Relaxed structures from a DFT study of these cases:
- the reaction Zr(CH3COO)2* + F* + CH3COOH(g) → Zr(CH3COO)3* + HF(g) at the added Zr atom (originally bonded to 6 F) on β-ZrF4(100) with one added ZrF4 unit
- the reaction Zr(CH3COO)3* + F* → ZrF(CH3COO)3(g) at the added Zr atom (originally bonded to 6 F) on β-ZrF4(100) with one added ZrF4 unit
- the reaction Zr* + 4 F* → ZrF4(g) at the added Zr atom (originally bonded to 6 F) on β-ZrF4(100) with one added ZrF4 unit
- the reaction Zr* + 4 F* + 3 CH3COOH(g) → ZrF(CH3COO)3(g) + 3 HF(g) at the added Zr atom (originally bonded to 6 F) on β-ZrF4(100) with one added ZrF4 unit
- the etch reaction ZrF4(s) + 3 CH3COOH(g) → ZrF(CH3COO)3(g) + 3 HF(g) of bulk ZrF4 (C2/c)
- the added Zr atom (originally bonded to 6 F) carrying 2 CH3COO (the surface has 2 F fewer) on β-ZrF4(100) with one added ZrF4 unit
- the added Zr atom (originally bonded to 6 F) carrying 3 CH3COO (the surface has 3 F fewer) on β-ZrF4(100) with one added ZrF4 unit

They can include metastable forms and reference structures, such as a clean host or a free molecule. Learned potentials proposed many of the starting structures, and made any amorphous part.

A slab (6 C, 129 F, 9 H, 6 O and 33 Zr atoms), relaxed in r2SCAN+rVV10 with the first 54 atoms held:
183
Lattice="12.5928 0 0 3.1541 12.1914 0 0 0 35" pbc="T T F"
F 8.293 0.229 6.013
F 3.203 1.425 6
F 3.574 6.325 6.014
F 11.076 7.521 6
F 10.513 4.226 6.604
F 6.764 6.041 6.618
F 5.794 10.322 6.604
F 14.638 12.137 6.617
F 1.495 4.386 6.896
F 9.369 10.482 6.896
F 5.878 0.895 7.079
F 13.751 6.991 7.079
F 4.005 3.724 7.285
F 11.879 9.819 7.285
Zr 4.113 1.719 7.613
Zr 2.83 5.574 7.57
Zr 11.987 7.815 7.613
Zr 10.704 11.67 7.57
F 10.845 2.102 8.087
F 6.126 8.197 8.088
F 8.74 5.354 8.188
F 4.021 11.45 8.188
F 11.486 5.972 8.32
F 6.767 12.068 8.32
F 4.787 5.819 8.4
F 12.66 11.915 8.4
Zr 11.532 0.152 8.48
Zr 10.416 4.125 8.471
Zr 6.812 6.248 8.48
Zr 5.697 10.221 8.471
F 7.436 0.999 9.049
F 2.662 2.151 9
F 2.717 7.094 9.049
F 10.536 8.247 9.001
F 0.376 1.393 9.327
F 5.309 2.244 9.284
F 8.855 3.015 9.265
F 12.305 3.808 9.312
F 6.688 4.335 9.289
F 8.249 7.488 9.327
F 13.182 8.34 9.285
F 4.135 9.111 9.265
F 7.586 9.904 9.312
F 14.561 10.431 9.289
F 2.225 4.56 9.396
F 10.1 10.656 9.396
F 10.72 0.757 10.428
Zr 7.088 2.545 10.386
Zr 1.327 2.974 10.4
F 10.132 5.055 10.414
F 6.001 6.853 10.428
Zr 2.369 8.641 10.386
Zr 9.201 9.069 10.4
F 5.413 11.15 10.414
F 6.214 0.96 11.445
F 11.008 9.444 11.435
F 1.832 1.192 11.453
F 8.643 1.631 11.482
F 3.089 3.341 11.501
F 5.62 3.494 11.547
F 8.037 4.037 11.466
F 14.073 7.072 11.473
F 9.715 7.301 11.455
F 3.923 7.743 11.504
F 3.312 10.149 11.461
F 12.283 2.459 11.559
F 13.398 4.646 11.551
F 7.555 8.558 11.555
F 13.504 9.577 11.559
F 8.683 10.731 11.55
Zr 9.386 5.394 12.336
F 7.494 6.18 12.323
Zr 4.664 11.481 12.347
F 12.224 0.102 12.359
Zr 10.608 1.468 12.361
F 10.301 3.49 12.373
Zr 5.891 7.558 12.371
F 5.574 9.584 12.404
F 5.087 5.694 12.777
F 11.391 5.687 12.786
F 6.671 11.791 12.759
F 12.996 11.779 12.776
F 4.615 1.791 13.126
Zr 12.166 9.91 13.134
F 10.593 11.326 13.065
Zr 4.298 3.814 13.17
F 2.682 5.161 13.151
Zr 13.397 5.985 13.199
F 12.467 7.888 13.223
Zr 8.683 12.09 13.16
F 10.431 9.008 13.875
F 1.51 0.639 13.977
F 6.878 1.24 14.043
F 9.277 1.804 13.956
F 13.094 4.004 14.023
F 8.64 4.329 14.003
F 9.357 6.73 13.967
F 2.216 7.353 13.977
F 4.612 7.906 14.028
F 7.132 7.919 14.044
F 3.883 10.418 14.036
F 11.796 1.865 14.073
F 2.689 2.799 14.076
F 6.223 3.639 14.054
F 14.072 9.739 14.096
F 8.354 10.222 14.067
F 4.803 0.264 15.12
Zr 0.976 2.294 15.133
Zr 7.831 2.757 15.12
F 4.152 4.589 15.108
F 12.793 6.213 15.138
Zr 8.872 8.413 15.126
Zr 3.094 8.812 15.149
F 11.995 10.726 15.088
F 10.758 7.649 15.886
F 9.601 3.134 16.141
F 12.724 0.66 16.167
F 8.264 0.957 16.181
F 13.883 8.259 16.199
F 7.322 9.176 16.229
F 4.825 9.346 16.226
F 2.575 1.392 16.299
F 6.093 2.275 16.286
F 1.89 3.845 16.252
F 3.529 7.057 16.259
F 9.787 9.966 16.258
F 7.439 4.372 16.362
F 8.346 6.879 16.432
F 12.159 3.064 16.476
F 15.166 10.307 16.532
Zr 4.514 1.156 17.04
Zr 3.332 5.129 17.048
Zr 11.248 11.253 16.973
Zr 12.327 7.24 17.142
F 5.38 5.503 17.179
F 11.501 5.394 17.33
F 6.888 11.441 17.319
F 13.254 11.829 17.284
F 9.421 12.162 17.336
F 4.034 3.16 17.391
F 14.056 5.999 17.366
F 12.044 9.399 17.377
Zr 15.243 11.82 17.896
Zr 10.726 3.434 17.972
Zr 7.317 5.723 17.957
Zr 6.095 9.612 17.97
F 6.352 7.559 18.069
F 4.574 11.429 18.13
F 9.189 4.819 18.172
F 10.485 7.589 18.367
F 11.848 1.541 18.474
F 8.247 9.288 18.531
F 9.376 2.234 18.636
F 4.416 8.981 18.708
F 4.572 1.133 18.943
F 3.407 5.227 18.929
O 11.201 11.347 18.994
O 13.019 7.593 19.052
F 6.698 4.5 19.259
F 8.266 6.798 19.435
F 14.696 11.041 19.541
F 11.543 3.977 19.595
Zr 9.522 8.426 20.007
O 6.334 10.261 19.953
C 12.772 8.267 20.114
C 10.488 11.497 20.052
H 6.792 1.325 20.159
O 11.656 8.77 20.382
H 14.81 8.688 20.522
O 9.762 10.576 20.477
C 7.393 0.619 20.741
H 8.413 0.999 20.737
C 6.989 10.005 21.009
C 13.908 8.413 21.067
O 7.774 9.027 21.128
F 9.79 7.276 21.488
H 14.086 7.433 21.516
H 6.987 0.549 21.746
H 13.678 9.138 21.841
H 7.099 11.931 21.845
C 6.786 10.933 22.161
H 5.723 10.994 22.397
H 7.356 10.613 23.027

A slab (6 C, 129 F, 9 H, 6 O and 33 Zr atoms), relaxed in r2SCAN+rVV10 with the first 54 atoms held:
183
Lattice="12.5928 0 0 3.1541 12.1914 0 0 0 35" pbc="T T F"
F 8.293 0.229 6.013
F 3.203 1.425 6
F 3.574 6.325 6.014
F 11.076 7.521 6
F 10.513 4.226 6.604
F 6.764 6.041 6.618
F 5.794 10.322 6.604
F 14.638 12.137 6.617
F 1.495 4.386 6.896
F 9.369 10.482 6.896
F 5.878 0.895 7.079
F 13.751 6.991 7.079
F 4.005 3.724 7.285
F 11.879 9.819 7.285
Zr 4.113 1.719 7.613
Zr 2.83 5.574 7.57
Zr 11.987 7.815 7.613
Zr 10.704 11.67 7.57
F 10.845 2.102 8.087
F 6.126 8.197 8.088
F 8.74 5.354 8.188
F 4.021 11.45 8.188
F 11.486 5.972 8.32
F 6.767 12.068 8.32
F 4.787 5.819 8.4
F 12.66 11.915 8.4
Zr 11.532 0.152 8.48
Zr 10.416 4.125 8.471
Zr 6.812 6.248 8.48
Zr 5.697 10.221 8.471
F 7.436 0.999 9.049
F 2.662 2.151 9
F 2.717 7.094 9.049
F 10.536 8.247 9.001
F 0.376 1.393 9.327
F 5.309 2.244 9.284
F 8.855 3.015 9.265
F 12.305 3.808 9.312
F 6.688 4.335 9.289
F 8.249 7.488 9.327
F 13.182 8.34 9.285
F 4.135 9.111 9.265
F 7.586 9.904 9.312
F 14.561 10.431 9.289
F 2.225 4.56 9.396
F 10.1 10.656 9.396
F 10.72 0.757 10.428
Zr 7.088 2.545 10.386
Zr 1.327 2.974 10.4
F 10.132 5.055 10.414
F 6.001 6.853 10.428
Zr 2.369 8.641 10.386
Zr 9.201 9.069 10.4
F 5.413 11.15 10.414
F 6.193 0.955 11.426
F 11.015 9.46 11.43
F 1.835 1.19 11.45
F 8.637 1.624 11.486
F 3.095 3.343 11.489
F 8.039 4.033 11.469
F 13.394 4.643 11.549
F 14.062 7.07 11.464
F 9.716 7.304 11.46
F 3.919 7.74 11.507
F 7.553 8.558 11.55
F 3.315 10.145 11.463
F 12.287 2.453 11.56
F 5.625 3.488 11.555
F 13.509 9.571 11.571
F 8.689 10.728 11.553
Zr 9.387 5.392 12.34
F 7.496 6.176 12.319
Zr 4.665 11.481 12.346
F 12.221 0.094 12.359
Zr 10.607 1.463 12.362
F 10.304 3.486 12.365
Zr 5.891 7.558 12.367
F 5.575 9.583 12.402
F 5.086 5.697 12.773
F 11.391 5.69 12.782
F 6.673 11.792 12.762
F 12.991 11.776 12.792
F 4.596 1.792 13.14
F 2.682 5.171 13.133
Zr 12.158 9.909 13.148
F 10.592 11.338 13.093
Zr 4.294 3.817 13.166
Zr 13.397 5.988 13.188
F 12.46 7.89 13.233
Zr 8.686 12.098 13.152
F 10.387 9.002 13.819
F 1.51 0.637 13.968
F 6.881 1.307 13.951
F 9.295 1.801 13.966
F 2.659 2.815 14.042
F 13.083 4.019 14.025
F 8.657 4.309 14.008
F 9.358 6.715 13.984
F 2.219 7.364 13.956
F 4.625 7.906 14.036
F 7.139 7.913 14.029
F 3.902 10.41 14.049
F 11.802 1.863 14.065
F 6.208 3.669 14.071
F 14.074 9.747 14.101
F 8.34 10.234 14.061
F 4.891 0.264 15.136
Zr 0.973 2.299 15.123
Zr 7.822 2.741 15.111
F 4.117 4.576 15.104
F 12.814 6.223 15.132
Zr 8.866 8.433 15.112
Zr 3.095 8.806 15.139
F 11.946 10.633 15.123
F 10.814 7.722 15.85
F 8.172 0.873 16.102
F 12.759 0.663 16.162
F 2.616 1.397 16.247
F 9.555 3.038 16.209
F 3.515 7.035 16.247
F 13.883 8.263 16.196
F 7.287 9.193 16.178
F 6.098 2.289 16.294
F 1.879 3.826 16.267
F 7.464 4.393 16.333
F 4.797 9.299 16.292
F 9.755 9.962 16.294
F 8.381 6.919 16.439
F 12.138 3.055 16.453
F 15.181 10.284 16.521
Zr 3.325 5.114 17.048
Zr 11.23 11.229 17.029
F 13.291 11.851 17.036
Zr 4.523 1.153 17.05
F 5.375 5.444 17.149
Zr 12.338 7.241 17.12
F 11.492 5.406 17.236
F 6.865 11.445 17.275
F 4.029 3.152 17.41
F 14.05 5.99 17.359
F 9.426 12.185 17.439
F 12.107 9.434 17.471
Zr 15.183 11.831 17.849
Zr 7.306 5.733 17.915
Zr 10.735 3.488 17.978
F 6.296 7.53 17.968
Zr 6.096 9.619 17.967
F 9.215 4.916 18.133
F 4.508 11.397 18.118
F 10.497 7.561 18.306
F 11.773 1.543 18.453
F 8.141 9.173 18.47
F 9.382 2.441 18.813
F 3.413 5.252 18.928
F 4.533 8.988 18.899
F 4.474 1.118 18.954
O 11.725 12.014 18.97
O 12.995 7.513 19.068
O 10.319 10.393 19.2
F 6.718 4.549 19.261
F 8.221 6.84 19.435
F 14.556 10.988 19.442
F 11.694 4.063 19.516
C 11.042 11.295 19.749
Zr 9.516 8.426 19.909
O 6.47 10.483 19.885
C 12.752 8.101 20.175
O 11.617 8.52 20.515
H 14.709 8.79 20.57
C 7.327 10.603 20.802
O 8.281 9.787 20.995
C 13.912 8.262 21.095
H 4.458 0.448 21.196
C 11.106 11.53 21.211
H 14.296 7.267 21.331
H 7.73 0.391 21.396
H 12.135 11.361 21.532
F 9.488 7.487 21.56
C 7.204 11.772 21.721
H 10.427 10.888 21.764
H 6.155 11.985 21.917
H 13.629 8.786 22.003
H 7.754 11.608 22.643

A slab (6 C, 129 F, 9 H, 6 O and 33 Zr atoms), relaxed in r2SCAN+rVV10 with the first 54 atoms held:
183
Lattice="12.5928 0 0 3.1541 12.1914 0 0 0 35" pbc="T T F"
F 8.293 0.229 6.013
F 3.203 1.425 6
F 3.574 6.325 6.014
F 11.076 7.521 6
F 10.513 4.226 6.604
F 6.764 6.041 6.618
F 5.794 10.322 6.604
F 14.638 12.137 6.617
F 1.495 4.386 6.896
F 9.369 10.482 6.896
F 5.878 0.895 7.079
F 13.751 6.991 7.079
F 4.005 3.724 7.285
F 11.879 9.819 7.285
Zr 4.113 1.719 7.613
Zr 2.83 5.574 7.57
Zr 11.987 7.815 7.613
Zr 10.704 11.67 7.57
F 10.845 2.102 8.087
F 6.126 8.197 8.088
F 8.74 5.354 8.188
F 4.021 11.45 8.188
F 11.486 5.972 8.32
F 6.767 12.068 8.32
F 4.787 5.819 8.4
F 12.66 11.915 8.4
Zr 11.532 0.152 8.48
Zr 10.416 4.125 8.471
Zr 6.812 6.248 8.48
Zr 5.697 10.221 8.471
F 7.436 0.999 9.049
F 2.662 2.151 9
F 2.717 7.094 9.049
F 10.536 8.247 9.001
F 0.376 1.393 9.327
F 5.309 2.244 9.284
F 8.855 3.015 9.265
F 12.305 3.808 9.312
F 6.688 4.335 9.289
F 8.249 7.488 9.327
F 13.182 8.34 9.285
F 4.135 9.111 9.265
F 7.586 9.904 9.312
F 14.561 10.431 9.289
F 2.225 4.56 9.396
F 10.1 10.656 9.396
F 10.72 0.757 10.428
Zr 7.088 2.545 10.386
Zr 1.327 2.974 10.4
F 10.132 5.055 10.414
F 6.001 6.853 10.428
Zr 2.369 8.641 10.386
Zr 9.201 9.069 10.4
F 5.413 11.15 10.414
F 6.208 0.954 11.432
F 11.014 9.456 11.429
F 1.832 1.19 11.453
F 8.64 1.627 11.483
F 3.092 3.34 11.493
F 5.623 3.496 11.547
F 8.038 4.034 11.466
F 14.073 7.078 11.478
F 9.718 7.305 11.455
F 3.923 7.743 11.507
F 3.313 10.146 11.464
F 12.284 2.455 11.558
F 13.398 4.644 11.55
F 7.553 8.558 11.552
F 13.506 9.578 11.562
F 8.689 10.725 11.557
Zr 9.388 5.394 12.334
F 7.495 6.179 12.319
Zr 4.664 11.478 12.349
F 12.222 0.097 12.36
Zr 10.608 1.466 12.36
F 10.303 3.489 12.369
Zr 5.891 7.559 12.373
F 5.574 9.583 12.404
F 5.088 5.699 12.78
F 11.392 5.689 12.782
F 6.672 11.787 12.757
F 12.996 11.777 12.79
F 4.606 1.793 13.114
F 2.683 5.166 13.136
Zr 12.164 9.906 13.137
F 10.596 11.333 13.089
Zr 4.294 3.818 13.164
Zr 13.397 5.987 13.206
F 12.464 7.89 13.232
Zr 8.684 12.092 13.154
F 10.405 9.01 13.837
F 1.512 0.638 13.972
F 6.877 1.273 13.998
F 9.285 1.806 13.955
F 13.095 4.004 14.018
F 8.643 4.323 13.998
F 9.358 6.721 13.969
F 2.218 7.351 13.995
F 4.618 7.914 14.042
F 7.14 7.92 14.038
F 11.797 1.864 14.067
F 2.683 2.804 14.067
F 6.209 3.654 14.058
F 14.08 9.733 14.1
F 8.352 10.234 14.085
F 3.899 10.415 14.055
F 4.825 0.281 15.107
Zr 0.975 2.295 15.124
Zr 7.824 2.756 15.104
F 4.128 4.594 15.103
F 12.801 6.209 15.138
Zr 8.878 8.412 15.126
F 11.994 10.672 15.111
Zr 3.095 8.812 15.165
F 10.804 7.679 15.825
F 8.242 0.931 16.138
F 12.724 0.668 16.158
F 9.579 3.105 16.161
F 13.877 8.267 16.235
F 7.32 9.164 16.223
F 2.582 1.39 16.279
F 6.105 2.276 16.285
F 1.877 3.832 16.261
F 7.434 4.384 16.332
F 3.527 7.055 16.27
F 4.801 9.322 16.304
F 9.801 9.95 16.282
F 12.141 3.074 16.45
F 8.37 6.873 16.429
F 15.159 10.32 16.532
Zr 4.517 1.155 17.029
Zr 3.315 5.124 17.044
Zr 11.25 11.257 16.979
F 5.362 5.485 17.174
Zr 12.295 7.262 17.163
F 13.258 11.875 17.249
F 11.454 5.416 17.291
F 6.889 11.431 17.261
F 9.418 12.157 17.344
F 4.035 3.157 17.377
F 14.052 6.007 17.352
F 12.096 9.436 17.467
Zr 7.305 5.706 17.935
Zr 15.243 11.837 17.89
Zr 10.734 3.441 17.96
Zr 6.141 9.617 18.002
F 6.35 7.532 18.057
F 4.562 11.431 18.136
F 9.177 4.79 18.166
F 10.432 7.713 18.243
F 11.896 1.566 18.471
F 8.239 9.14 18.516
F 9.437 2.225 18.682
F 4.492 1.11 18.928
F 3.373 5.201 18.933
F 4.544 9.013 18.879
O 11.235 11.453 19.008
F 6.681 4.494 19.239
O 12.778 7.27 19.166
F 8.282 6.727 19.453
F 14.629 11.074 19.522
F 11.602 4.032 19.554
O 6.538 10.451 19.884
Zr 9.476 8.366 20.03
C 11.452 10.898 20.134
C 12.314 6.902 20.305
O 11.118 9.709 20.344
O 11.132 7.094 20.675
C 7.462 10.804 20.691
H 9.25 0.477 20.842
H 1.656 6.136 20.803
O 8.588 10.249 20.773
H 3.61 0.578 21.067
C 13.257 6.22 21.237
C 12.082 11.7 21.213
H 12.852 5.229 21.448
H 12.922 11.142 21.626
C 7.135 11.917 21.632
F 8.799 7.826 21.72
H 11.344 11.825 22.008
H 4.848 0.004 22.223
H 13.285 6.767 22.18
H 6.333 11.576 22.289

A slab (6 C, 129 F, 9 H, 6 O and 33 Zr atoms), relaxed in r2SCAN+rVV10 with the first 54 atoms held:
183
Lattice="12.5928 0 0 3.1541 12.1914 0 0 0 35" pbc="T T F"
F 8.293 0.229 6.013
F 3.203 1.425 6
F 3.574 6.325 6.014
F 11.076 7.521 6
F 10.513 4.226 6.604
F 6.764 6.041 6.618
F 5.794 10.322 6.604
F 14.638 12.137 6.617
F 1.495 4.386 6.896
F 9.369 10.482 6.896
F 5.878 0.895 7.079
F 13.751 6.991 7.079
F 4.005 3.724 7.285
F 11.879 9.819 7.285
Zr 4.113 1.719 7.613
Zr 2.83 5.574 7.57
Zr 11.987 7.815 7.613
Zr 10.704 11.67 7.57
F 10.845 2.102 8.087
F 6.126 8.197 8.088
F 8.74 5.354 8.188
F 4.021 11.45 8.188
F 11.486 5.972 8.32
F 6.767 12.068 8.32
F 4.787 5.819 8.4
F 12.66 11.915 8.4
Zr 11.532 0.152 8.48
Zr 10.416 4.125 8.471
Zr 6.812 6.248 8.48
Zr 5.697 10.221 8.471
F 7.436 0.999 9.049
F 2.662 2.151 9
F 2.717 7.094 9.049
F 10.536 8.247 9.001
F 0.376 1.393 9.327
F 5.309 2.244 9.284
F 8.855 3.015 9.265
F 12.305 3.808 9.312
F 6.688 4.335 9.289
F 8.249 7.488 9.327
F 13.182 8.34 9.285
F 4.135 9.111 9.265
F 7.586 9.904 9.312
F 14.561 10.431 9.289
F 2.225 4.56 9.396
F 10.1 10.656 9.396
F 10.72 0.757 10.428
Zr 7.088 2.545 10.386
Zr 1.327 2.974 10.4
F 10.132 5.055 10.414
F 6.001 6.853 10.428
Zr 2.369 8.641 10.386
Zr 9.201 9.069 10.4
F 5.413 11.15 10.414
F 6.196 0.956 11.428
F 11.015 9.458 11.429
F 1.836 1.191 11.45
F 8.637 1.624 11.485
F 3.094 3.344 11.492
F 8.039 4.033 11.469
F 13.395 4.643 11.548
F 14.063 7.07 11.464
F 9.715 7.304 11.461
F 3.919 7.74 11.506
F 3.315 10.146 11.462
F 12.287 2.453 11.56
F 5.624 3.489 11.553
F 7.553 8.558 11.55
F 13.509 9.572 11.571
F 8.689 10.728 11.554
Zr 9.387 5.391 12.341
F 7.496 6.175 12.319
Zr 4.665 11.482 12.345
F 12.221 0.095 12.358
Zr 10.607 1.463 12.362
F 10.304 3.486 12.365
Zr 5.892 7.558 12.367
F 5.575 9.583 12.402
F 5.086 5.696 12.774
F 11.39 5.689 12.784
F 6.672 11.791 12.761
F 12.992 11.776 12.791
F 4.598 1.792 13.136
F 2.682 5.17 13.138
Zr 12.157 9.909 13.147
F 10.592 11.337 13.089
Zr 4.296 3.817 13.167
Zr 13.396 5.987 13.188
F 12.459 7.89 13.234
Zr 8.685 12.098 13.154
F 10.388 9.002 13.821
F 1.511 0.638 13.968
F 6.88 1.299 13.963
F 9.292 1.801 13.965
F 2.665 2.813 14.048
F 13.085 4.016 14.023
F 8.656 4.31 14.009
F 9.358 6.715 13.984
F 2.219 7.366 13.953
F 4.623 7.904 14.033
F 7.139 7.912 14.029
F 3.896 10.412 14.045
F 11.801 1.864 14.066
F 6.211 3.666 14.07
F 14.07 9.748 14.102
F 8.342 10.236 14.065
F 4.877 0.267 15.135
Zr 0.974 2.299 15.124
Zr 7.824 2.742 15.115
F 4.123 4.576 15.106
F 12.818 6.221 15.133
Zr 8.867 8.431 15.112
Zr 3.093 8.806 15.135
F 11.944 10.641 15.122
F 10.815 7.718 15.851
F 8.181 0.882 16.113
F 12.754 0.662 16.158
F 9.562 3.046 16.205
F 3.517 7.037 16.246
F 13.882 8.263 16.194
F 7.286 9.191 16.176
F 2.61 1.397 16.256
F 6.095 2.29 16.294
F 1.882 3.831 16.265
F 7.465 4.391 16.339
F 4.801 9.304 16.272
F 9.757 9.958 16.295
F 8.379 6.919 16.442
F 12.143 3.056 16.455
F 15.183 10.283 16.521
Zr 3.326 5.116 17.048
Zr 11.23 11.229 17.028
F 13.291 11.845 17.045
Zr 4.522 1.153 17.052
Zr 12.34 7.243 17.123
F 5.378 5.444 17.155
F 11.497 5.408 17.241
F 6.868 11.444 17.279
F 4.026 3.15 17.415
F 14.053 5.993 17.363
F 9.425 12.184 17.424
F 12.108 9.436 17.47
Zr 15.186 11.83 17.848
Zr 7.308 5.734 17.92
Zr 10.737 3.49 17.978
F 6.295 7.53 17.978
Zr 6.085 9.617 17.958
F 9.219 4.92 18.133
F 4.515 11.401 18.11
F 10.497 7.565 18.307
F 11.772 1.542 18.452
F 8.135 9.177 18.466
F 9.38 2.445 18.81
F 3.414 5.251 18.929
F 4.503 8.985 18.861
F 4.489 1.11 18.958
O 11.707 12.033 18.97
O 12.997 7.524 19.071
O 10.309 10.405 19.186
F 6.726 4.546 19.265
F 8.227 6.845 19.437
F 14.571 10.989 19.444
F 11.693 4.061 19.519
C 10.991 11.339 19.739
Zr 9.513 8.444 19.9
O 6.438 10.45 19.887
C 12.752 8.123 20.171
O 11.615 8.544 20.505
H 14.721 8.784 20.565
C 7.289 10.589 20.808
O 8.279 9.817 20.986
C 13.907 8.289 21.097
H 4.147 0.461 21.205
C 10.92 11.657 21.184
H 6.955 0.189 21.311
H 14.265 7.294 21.37
H 11.846 12.133 21.495
F 9.484 7.523 21.561
H 10.695 10.78 21.786
C 7.095 11.729 21.753
H 13.624 8.847 21.984
H 6.052 11.77 22.063
H 7.751 11.645 22.615

A slab (6 C, 129 F, 9 H, 6 O and 33 Zr atoms), relaxed in r2SCAN+rVV10 with the first 54 atoms held:
183
Lattice="12.5928 0 0 3.1541 12.1914 0 0 0 35" pbc="T T F"
F 8.293 0.229 6.013
F 3.203 1.425 6
F 3.574 6.325 6.014
F 11.076 7.521 6
F 10.513 4.226 6.604
F 6.764 6.041 6.618
F 5.794 10.322 6.604
F 14.638 12.137 6.617
F 1.495 4.386 6.896
F 9.369 10.482 6.896
F 5.878 0.895 7.079
F 13.751 6.991 7.079
F 4.005 3.724 7.285
F 11.879 9.819 7.285
Zr 4.113 1.719 7.613
Zr 2.83 5.574 7.57
Zr 11.987 7.815 7.613
Zr 10.704 11.67 7.57
F 10.845 2.102 8.087
F 6.126 8.197 8.088
F 8.74 5.354 8.188
F 4.021 11.45 8.188
F 11.486 5.972 8.32
F 6.767 12.068 8.32
F 4.787 5.819 8.4
F 12.66 11.915 8.4
Zr 11.532 0.152 8.48
Zr 10.416 4.125 8.471
Zr 6.812 6.248 8.48
Zr 5.697 10.221 8.471
F 7.436 0.999 9.049
F 2.662 2.151 9
F 2.717 7.094 9.049
F 10.536 8.247 9.001
F 0.376 1.393 9.327
F 5.309 2.244 9.284
F 8.855 3.015 9.265
F 12.305 3.808 9.312
F 6.688 4.335 9.289
F 8.249 7.488 9.327
F 13.182 8.34 9.285
F 4.135 9.111 9.265
F 7.586 9.904 9.312
F 14.561 10.431 9.289
F 2.225 4.56 9.396
F 10.1 10.656 9.396
F 10.72 0.757 10.428
Zr 7.088 2.545 10.386
Zr 1.327 2.974 10.4
F 10.132 5.055 10.414
F 6.001 6.853 10.428
Zr 2.369 8.641 10.386
Zr 9.201 9.069 10.4
F 5.413 11.15 10.414
F 6.211 0.959 11.445
F 1.819 1.194 11.448
F 14.071 7.052 11.447
F 11.003 9.472 11.429
F 8.642 1.643 11.492
F 3.097 3.331 11.491
F 8.031 4.048 11.47
F 13.387 4.637 11.542
F 9.707 7.294 11.455
F 3.922 7.741 11.498
F 3.314 10.15 11.463
F 8.691 10.746 11.534
F 12.274 2.458 11.558
F 5.629 3.487 11.558
F 7.561 8.556 11.57
F 13.504 9.568 11.551
Zr 4.662 11.487 12.34
F 12.21 0.095 12.377
Zr 10.602 1.464 12.37
F 10.292 3.487 12.393
Zr 9.379 5.385 12.353
F 7.49 6.185 12.359
Zr 5.892 7.56 12.364
F 5.577 9.585 12.401
F 6.665 11.817 12.732
F 5.088 5.692 12.755
F 11.389 5.69 12.761
F 12.961 11.778 12.751
F 4.611 1.792 13.145
F 2.682 5.152 13.12
F 10.563 11.303 13.15
Zr 4.31 3.816 13.169
Zr 13.392 5.98 13.16
F 12.485 7.897 13.197
Zr 12.157 9.913 13.155
Zr 8.677 12.088 13.163
F 10.4 8.943 13.785
F 2.218 7.321 13.938
F 1.515 0.649 13.967
F 6.88 1.287 13.986
F 9.294 1.776 13.995
F 13.098 4.041 14.046
F 9.368 6.719 13.974
F 4.589 7.885 13.992
F 14.137 9.748 14.01
F 8.221 10.161 13.954
F 3.915 10.431 14.037
F 11.809 1.883 14.069
F 2.685 2.819 14.056
F 6.216 3.656 14.107
F 8.645 4.295 14.053
F 7.084 7.92 14.097
F 4.848 0.229 15.124
Zr 0.985 2.303 15.129
F 4.157 4.63 15.097
F 12.726 6.284 15.085
Zr 8.864 8.461 15.069
Zr 3.067 8.801 15.072
F 12.064 10.588 15.112
Zr 7.826 2.708 15.167
F 9.745 10.243 15.848
F 10.667 7.79 16.014
F 13.896 8.265 16.087
F 4.859 9.297 16.108
F 12.745 0.641 16.162
F 8.137 0.813 16.175
F 9.59 2.996 16.229
F 1.94 3.819 16.249
F 2.592 1.407 16.261
F 6.077 2.25 16.29
F 8.287 6.855 16.288
F 3.54 7.074 16.259
F 7.503 9.209 16.448
F 12.187 3.037 16.479
F 7.485 4.301 16.51
F 15.222 10.259 16.526
Zr 3.38 5.13 17.036
Zr 4.498 1.147 17.056
F 11.478 5.362 17.084
Zr 12.399 7.209 17.074
Zr 11.115 11.112 17.091
F 5.44 5.498 17.222
F 6.782 11.456 17.205
F 13.205 11.761 17.215
F 14.055 5.934 17.252
F 4.075 3.177 17.405
F 12.125 9.355 17.367
F 9.325 12.167 17.509
Zr 5.904 9.686 17.829
Zr 15.126 11.83 17.838
Zr 7.398 5.875 17.933
Zr 10.757 3.525 17.97
F 6.302 7.65 18.008
F 4.509 11.401 18.107
F 9.256 4.978 18.207
F 9.831 9.702 18.222
F 11.732 1.538 18.436
F 10.951 7.266 18.559
O 13.477 7.719 18.835
F 4.382 9.036 18.827
F 4.312 1.111 18.949
F 9.402 2.493 18.859
F 3.397 5.293 18.915
F 8.507 7.317 19.048
O 11.399 11.628 19.064
F 11.817 4.089 19.439
F 6.838 5.056 19.539
O 6.997 9.955 19.523
F 14.714 11.038 19.515
C 13.241 8.309 19.933
Zr 10.041 8.526 19.961
O 12.136 8.849 20.228
C 10.755 11.624 20.174
H 6.564 1.221 20.453
H 2.709 8.214 20.453
H 8.301 1.38 20.675
C 7.166 9.575 20.742
O 10.242 10.59 20.666
C 7.45 0.735 20.876
C 14.338 8.329 20.942
O 8.215 9.018 21.104
F 10.254 7.224 21.329
H 5.14 9.417 21.311
H 14.292 9.242 21.53
H 14.175 7.478 21.609
C 6.063 9.846 21.705
H 5.911 10.926 21.763
H 7.282 0.584 21.939
H 6.294 9.442 22.685

A molecule (6 C, 1 F, 9 H, 6 O and 1 Zr atoms), relaxed in r2SCAN+rVV10:
23
pbc="F F F"
Zr -0.43 -0.702 -0.353
F -1.126 -2.32 -1.077
O -1.401 0.823 -1.564
C -0.501 0.756 -2.472
C -0.611 1.579 -3.706
O 0.465 -0.045 -2.29
H -1.274 1.059 -4.401
H 0.362 1.695 -4.175
H -1.061 2.542 -3.476
O -2.01 -0.04 0.985
C -1.565 -0.746 1.956
C -2.245 -0.717 3.279
O -0.524 -1.439 1.755
H -1.964 0.211 3.781
H -3.325 -0.701 3.143
H -1.935 -1.56 3.889
O 1.642 -1.318 -0.06
C 1.964 -0.182 0.42
C 3.36 0.068 0.875
O 1.066 0.715 0.511
H 4.059 -0.27 0.111
H 3.51 1.119 1.102
H 3.544 -0.531 1.768
